Simulation summary

Task: estimate the r²SCAN result for orthorhombic AlGa2Sb3(100) [Cmc2_1, No. 36] (13.0 Å thick film).
Answer: ionization potential 4.94 eV